crystal	space group	case	functional	result	experiment
tetragonal MoB	-	-	HSE12s	calculated energy gap 0.00 eV	band gap 0 eV (α, metallic, no gap)
Mg2NF	I41/amd	(110) surface, 8.9 Å film	r2SCAN+D3(BJ)	ionization energy 4.21 eV	-
orthorhombic AsOF	Pna2_1, No. 33	Si_As, 1 out of 8	BEEF-vdW	total spin magnetic moment of the cell 1 Bohr magnetons; maximum spin magnetic moment on a single atom 0.301 Bohr magnetons	-
monoclinic W2S3Te	Cm, No. 8	-	DFT (LDA)	calculated direct band gap 1.366 eV	-